Computed values

1. Ce$_4$MgCo$_6$Ge$_6$ (space group #229): r2SCAN meta-GGA density 7.70 g/cm³, energy above competing phases 70 meV/atom, cohesive energy 4.54 eV/atom, states at Fermi level 1.05 per eV per atom
2. Lu$_2$O(CO$_3$)$_2$ (space group #84): r2SCAN meta-GGA density 5.06 g/cm³, energy above competing phases 76 meV/atom, cohesive energy 6.51 eV/atom
3. KAlWO$_5$ (space group #11): r2SCAN meta-GGA calculated least direct gap 2.69 eV
4. Sc2Nb3 (space group I4/mmm), wavelength: 633, thickness: 10: PBE, from the optical spectrum plasma energy of the free electrons 4.80 eV
5. CdIn$_2$I$_4$ (space group #121): r2SCAN+rVV10 density 5.37 g/cm³, energy above competing phases 37 meV/atom, cohesive energy 2.34 eV/atom
6. ScTi$_2$N$_3$ (space group #139): DFT (PBEsol) resistivity at 300 K of a square wire 8 nm wide 30.0 μΩ cm
7. LuTeCl (space group Cmcm): r2SCAN meta-GGA electron effective mass 0.70 electron masses
8. LiGeClF$_2$ (space group #11): r2SCAN+rVV10 magnetic moment 0.00 μB per atom
9. WBeP$_2$ (space group #160): r2SCAN meta-GGA volume 14.8 Å³ per atom
10. Li2Mg2HgCd5 (space group P4mm): r2SCAN meta-GGA calculated band gap 0.00 eV
11. half-Heusler ZrPdSn: r2SCAN meta-GGA electron mass in the lightest direction 0.58 mₑ, electron mass in the heaviest direction 0.58 mₑ, density-of-states mass of the electrons 1.54 mₑ, electrons' distance to the next band at their edge 0.90 eV, electrons' least distance to the next band, among the states near their edge 0.89 eV, hole mass in the lightest direction 0.76 mₑ
12. Li$_2$PdAg$_2$ (space group #166): r2SCAN meta-GGA density 7.23 g/cm³, energy above competing phases 36 meV/atom, cohesive energy 2.81 eV/atom, states at Fermi level 0.28 per eV per atom
13. LaB6 (space group Pm-3m): PBEsol, fully quasi-harmonic mean linear thermal expansion at 300 K in the full quasi-harmonic approximation by PBEsol 5.5 10⁻⁶/K; vs expt.: linear thermal expansion coefficient = 6.4 10⁻⁶/K (cubic, ceramic)
14. SrGaGeH (space group #156): DFT (PBE) formation energy -0.48 eV per atom
15. Ba3B2Se6 (space group R-3c): HSE06 hybrid DFT calculated band gap 3.32 eV
16. Si7PH7 (space group P1): an optimally tuned hybrid calculated band gap 3.10 eV